Calculated properties

Within DFT-r2SCAN, RbCrH2O (R-3m) is found to have a calculated band gap of 1.25 eV.
Within DFT-HSE06, BaBiF6 (P1) is found to have a calculated band gap of 2.55 eV.
CsKTa2Se6 (Cm) was studied in DFT-HSE06, where its calculated band gap equals 0.32 eV.
Within HSEsol, AgBr2 (C2/m) is found to have a calculated band gap of 1.73 eV.
Within r2SCANh, cubic ZnSe is found to have a calculated band gap of 2.47 eV. Experimentally, it has a band gap of 2.67 eV (cubic, 300 K).
Within r2SCAN+D4, Ag2Se (Cmcm) is found to have a calculated band gap of 0.52 eV. In the lab, Ag2Se (β, orthorhombic, P212121) shows a band gap of 0.15 eV (bulk).
Within GW (G0W0@r2SCAN), pyrophyllite-1Tc (AlSi2O5(OH)) (start: r²SCAN) is found to have a calculated band gap of 9.43 eV.
Within r2SCAN+rVV10, Mg2PbAs2 (P-3m1) is found to have a calculated band gap of 0.80 eV.
Within DFT-HSE06, LiIO3 (P63) is found to have a calculated band gap of 5.10 eV. Measurements on LiIO3 (P63) find a band gap of 4.0 eV (298 K).
KCuO (I4_1/amd) was studied in DFT-HSE06, where its calculated band gap equals 2.50 eV.
CdThF6 (C2/m) was studied in DFT-HSE06, where its calculated band gap equals 7.22 eV.
Within r2SCAN+U, Mn2UO6 (P42/mnm) is found to have a calculated band gap of 1.37 eV.
δ-LiAlO2 was studied in r2SCAN0, where its calculated band gap equals 9.81 eV.
Within r2SCAN+U, TiVF6 (P-1) is found to have a calculated band gap of 0.66 eV.
Within r2SCAN+U+rVV10, K2CuMnCl6 (P4/mnc) is found to have a calculated band gap of 0.20 eV.
HgWO4 (C2/c) was studied in DFT-HSE06, where its calculated band gap equals 3.74 eV.